Calculated properties

When Cr6PdPtN2 [Fm-3m] (+6.75% shear strain between [001] and [110]) is calculated with r²SCAN (remark: doubtful), the frequency of the lowest Γ-point optical mode (negative values denote imaginary frequencies) is 70.07 cm⁻¹.
When Al5As2Sb3 [I-4m2] ((001) in-plane biaxial strain of +1%) is calculated with PBEsol, the frequency of the lowest Γ-point optical mode (negative values denote imaginary frequencies) is 53.58 cm⁻¹, the directionally averaged lattice thermal conductivity κL at 300 K is 26.00 W/m·K, the in-plane (⊥ c) lattice thermal conductivity at 300 K is 29.96 W/m·K and the lattice thermal conductivity (κxx + κyy + κzz)/3 at 300 K with one isotope per element is 26.37 W/m·K.
When Co2N [Pnnm] ((001) in-plane biaxial strain of +1.6%) is calculated with HSE06, the frequency of the lowest Γ-point optical mode (negative values denote imaginary frequencies) is 65.19 cm⁻¹.
When EuIr2Ge2 [I4/mmm] is calculated with MACE-MPA-0 (machine-learned potential), the frequency of the lowest Γ-point optical mode (negative values denote imaginary frequencies) is 67.72 cm⁻¹.